Computed values

- CdHg4S2Se3 (space group I-4m2): GGA-PBEsol (remark: doubtful: it relaxed to a cell whose proportions differ from the given one's by over 8%) average volume per atom 27.4 A^3/atom
- Y6Rh5Cu (space group Cmmm): PET-OMAD-S (machine-learned potential) average volume per atom 19.4 A^3/atom